orthorhombic Ag6Au2Sb (Immm) was studied in r2SCAN, where its ε1 at 633 nm equals -18 and its ε2 at 633 nm equals 14. Within r2SCAN, hexagonal LuAuAl (P-62m) is found to have an ε1 at 633 nm of -2.1 and an ε2 at 633 nm of 21. Within r2SCAN, CaRhIrSn2 (P4/nmm) is found to have an ε1 at 633 nm of -7.7 and an ε2 at 633 nm of 13. orthorhombic Ni2CoTe2 (Ibam) was studied in r2SCAN, where its ε1 at 633 nm equals -5.5 and its ε2 at 633 nm equals 21. AuZr4S8 (F-43m) was studied in r2SCAN, where its ε1 at 633 nm equals 13 and its ε2 at 633 nm equals 3.3. Sn3Sb8 (R-3m) was studied in r2SCAN+rVV10, where its ε1 at 633 nm equals -37 and its ε2 at 633 nm equals 32. orthorhombic La4IrS3 (Cmmm) was studied in r2SCAN+rVV10, where its ε1 at 633 nm equals 2.6 and its ε2 at 633 nm equals 4.5. orthorhombic VWMo14 (Cmmm) was studied in r2SCAN, where its ε1 at 633 nm equals 0.01 and its ε2 at 633 nm equals 31. Within r2SCAN, tetragonal YRhPt2 (P4/mmm) is found to have an ε1 at 633 nm of -3.5 and an ε2 at 633 nm of 15. Within r2SCAN, tetragonal GdCoAl5 (P4/mmm) is found to have an ε1 at 633 nm of 5.7 and an ε2 at 633 nm of 18. rhombohedral Ba2Cu15Zn2 (R-3m) was studied in r2SCAN, where its ε1 at 633 nm equals -13 and its ε2 at 633 nm equals 11. Within r2SCAN, hexagonal SrRh6Sn3Si (P-6m2) is found to have an ε1 at 633 nm of -1.1 and an ε2 at 633 nm of 21.